DFT results

SnHfPb2O6 (R3, No. 146), Ga atom occupying a Pb lattice site (site 1 of 2), 1 of 6 replaced; r2SCAN; net spin moment of the cell 1.001 μB; largest spin moment on one atom 0.415 μB
tetragonal WBaO4, Ni atom occupying a W lattice site, 1 of 8 replaced; PBEsol; substitution energy 10.67 eV
RuSrGe3 (P6_3/mmc, No. 194), neutral Ge self-interstitial, 30-atom simulation cell; HSE06 (remark: doubtful: the average over energy may be far from the value at the Fermi level itself, and can even change the other way); density of states within about 0.4 eV of the Fermi level 0.121 states/eV per atom
NaLiTe (Pnma), (010) surface, 9.1 Å film; HSE06; ionization energy 5.06 eV
Sn3Pt2 (P6_3/mmc, No. 194), Ru atom occupying a Sn lattice site (10-fold site), 5.56% Ru substitution; TM (remark: doubtful: the cell isn't fully relaxed); density of states within about 0.4 eV of the Fermi level 0.414 states/eV per atom
Al3In3PAs5 (R3, No. 146), neutral P-on-Al antisite (site 2 of 3), 24-atom supercell, referenced to the pure elements; N12 (remark: doubtful: it includes the strain energy of another functional's geometry); formation energy 2.28 eV
B20 AlPt; r2SCAN; density of states within about 0.4 eV of the Fermi level 0.224 states/eV per atom
Ga3Au4La (P4/mmm, No. 123), Pb atom occupying a Ga lattice site (5-fold site), 1 of 12 replaced; r2SCAN; lattice constant a 4.526 Å; lattice constant c 8.028 Å; mean distance from the doped site to its 5 nearest neighbours 2.837 Å; change in volume per atom 2.091 %
ordered Ba2.5Sr2.5Mg (C2/m, No. 12), neutral Mg monovacancy, 36-atom supercell, referenced to the pure elements; HSE06 (remark: doubtful: it includes the strain energy of another functional's geometry); formation energy 0.58 eV
RhScSi3 (Cmmm, No. 65), Pt atom occupying a Rh lattice site, 10% Pt substitution; HSE06; density of states within about 0.4 eV of the Fermi level 0.299 states/eV per atom
Ba2CaAg2S4 (C2/m), (010) surface, 8.1 Å film; SOGGA (remark: doubtful: it includes the strain energy of another functional's geometry); surface energy 0.88 J/m2
Sc3Zr (P-6m2), (11-20) surface, 9.8 Å film; LDA; density of states within about 0.2 eV of the Fermi level 1.833 states/eV per atom
Ga3TeSeS, Al atom occupying a Ga lattice site (next to 1 Ga, 1 S and 2 Te) in a sheet, 5.56% Al substitution; HSE06 (remark: doubtful); ionization energy 5.76 eV
SnSrK2Br6 (R3, No. 146), neutral Br monovacancy (site 1 of 2), 30-atom supercell, referenced to the pure elements; r2SCAN+D3(BJ) (remark: doubtful: it includes the strain energy of another functional's geometry); formation energy 3.64 eV
Ni3SrGe2 (P6_3/mmc, No. 194), (10-10) slab, thickness t = 3.5 Å; r2SCAN; density of states within about 0.2 eV of the Fermi level 0.967 states/eV per atom
GeSeTe (I212121); PET-MAD-S 1.6 (machine-learned potential); formation energy -0.17 eV/atom
AlZn3Ca2 (P6_3/mmc, No. 194); PBEsol; density of states within about 0.4 eV of the Fermi level 0.403 states/eV per atom
Sc2SiS (R-3m, No. 166), (11-20) slab, thickness t = 7.4 Å; r2SCAN+rVV10; work function 4.05 eV
Ga4Zr8B3C (R-3m, No. 166); PET-OMAD-S (machine-learned potential); bulk modulus 112 GPa
Ag2InGaTe4 (I-42m); PBEsol; elastic constant C44 21.55 GPa; Poisson's ratio (Hill average) 0.352; longitudinal speed of sound in a polycrystal 3.345 km/s; transverse speed of sound in a polycrystal 1.598 km/s; elastic Debye temperature 169.6 K
ZnLa2Ca (Immm, No. 71); PET-OMat-S (machine-learned potential); shear modulus (Hill average) 15.18 GPa; Young's modulus (Hill average) 38.24 GPa; Poisson's ratio (Hill average) 0.260; longitudinal speed of sound in a polycrystal 3.071 km/s; transverse speed of sound in a polycrystal 1.750 km/s; elastic Debye temperature 182.2 K
InNi5Te (P4/mmm, No. 123); OFR2; density of states within about 0.4 eV of the Fermi level 0.629 states/eV per atom
Al2NiCoIr2Zr2 (P-4m2, No. 115); WC; density of states within about 0.4 eV of the Fermi level 0.553 states/eV per atom; spin polarisation near the Fermi level 14.19 %; largest spin moment on one atom 1.028 μB
GaTlO2 (Ima2, No. 46), Mg atom occupying a Tl lattice site, 1 of 8 replaced; PBEsol; calculated widest gap near the Fermi level 1.286 eV; calculated gap between filled and empty levels 0.000 eV
Hg3BeTe4 (I-42m, No. 121); PBEsol; volume 30.9 Å³/atom
Ga5CuTi4 (P4/m, No. 83); PBEsol; density of states within about 0.2 eV of the Fermi level 0.631 states/eV per atom; shear modulus (Hill average) 70.23 GPa; Young's modulus (Hill average) 178.2 GPa; elastic constant C11 208.2 GPa; elastic constant C12 80.19 GPa; elastic constant C13 97.87 GPa
Nb2Se, sheet; HSE06; work function 3.96 eV
HgZn2S2Te (Imm2), In substituting for Hg, 1 in 5; PBEsol; density of states within about 0.4 eV of the Fermi level 0.106 states/eV per atom
Al4La2SrBaO12 (I4/mmm, No. 139); TM (remark: doubtful: it includes the strain energy of another functional's geometry); formation energy -3.12 eV/atom
Cd2Cu9Ca (P4/mbm, No. 127), (100) slab, thickness t = 12.4 Å; PBEsol; work function 4.48 eV
Al2ZnSe4 (I-42m, No. 121), (101) slab, thickness t = 4.9 Å; sX-LDA; calculated smallest direct gap 2.272 eV; vs experiment: bulk Al2ZnSe4 (I-4): band gap 3.68 eV (single crystal, 10 K, direct, from A exciton series limit, E||c, excitonic reflection spectra)
Zn2HgSe3 (P3m1, No. 156); PBE0-1/3; calculated widest gap near the Fermi level 2.040 eV; calculated gap between filled and empty levels 2.040 eV